Pb5CdS6 in P-3m1 by MGGAC → hole eff. mass (directional harmonic avg.) 0.241 m_e
half-Heusler HfIrSb in F-43m by DFT (PBEsol) → hole eff. mass (directional harmonic avg.) 0.297 m_e, modulus of rigidity (Hill average) 76.67 GPa, Young's modulus E in the Hill approximation 200.2 GPa, elastic tensor component C<sub>11</sub> 265.4 GPa, elastic tensor component C<sub>12</sub> 125.0 GPa
rhombohedral In<sub>2</sub>TeSe in R3m, rhombohedral by r²SCAN+D3(BJ) → hole eff. mass (directional harmonic avg.) 0.164 m_e
tetragonal Na<sub>2</sub>ClI in I-42d, tetragonal by r2SCAN meta-GGA (remark: doubtful) → hole eff. mass (directional harmonic avg.) 6.337 m_e